| formula | symmetry | system | functional | remark | result |
|---|---|---|---|---|---|
| C2F6Se | P21/m | under an applied pressure of 4.5 GPa | HSE06+D3 | - | longest distance from C to its first shell of neighbours 1.474 Å |
| nickel titanium oxide | R32 | biaxial ε∥ = -3%, (0001) plane | rigid-ion Morse (force field) | not the ground state | energy relative to the unstrained cell 24.63 meV/atom; mean in-plane stress, positive in tension -13.40 GPa |
| AgCu6In | P-6m2 | - | r2SCAN meta-GGA | doubtful | density of states within about 0.2 eV of the Fermi level 0.203 states/eV per atom |
| ordered Zr0.5Ti0.5Te3 | P-1 | - | r2SCAN+D3(BJ) | - | density of states within about 0.4 eV of the Fermi level 0.305 states/eV per atom |
| Fe6SnSi | P4/mmm | spins ferromagnetic | PBEsol+SOC | - | density of states within about 0.2 eV of the Fermi level 0.787 states/eV per atom; largest spin moment on one atom 2.610 μB; largest orbital moment on one atom, in size 0.062 μB |
| CdZnHfSe4 | I-4 | - | TPSS | - | theoretical band gap 1.90 eV |
| Au2ZnSiSe2Te2 | C2 | - | r2SCAN meta-GGA | - | lowest optical phonon at the zone centre (negative if imaginary) 29.07 cm⁻¹ |
| LuScH2ClI3 | P3m1 | - | DFT-LDA | - | hole mass (harmonic mean over directions) 1.505 m_e |